First-principles data

With r2SCAN+rVV10, we obtain for a free-standing (001) film of 8 cation layers cut from non-polar orthorhombic (Pbcn) HfO2 (indexed on a 4.9 × 5.7 × 5.2 Å cell, bare) (remark: not checked against measurements; the k-mesh can miss a band edge) an ionisation energy (mean of both faces) of 6.84 eV, an electron affinity (mean of both faces) of 2.71 eV and a theoretical band gap (counting any surface states) of 4.13 eV.
With one-shot HSE06 on r2SCAN+rVV10 orbitals and geometries, we obtain for a free-standing (100) film of 2 cation layers cut from polar orthorhombic (Pca21) ZrO2 (polar axis c, bare) (remark: not checked against measurements; the film left that phase as it relaxed, and what it became depends on the search; the k-mesh can miss a band edge) an ionisation energy (mean of both faces) of 8.41 eV, an electron affinity (mean of both faces) of 3.02 eV and a theoretical band gap (counting any surface states) of 5.39 eV.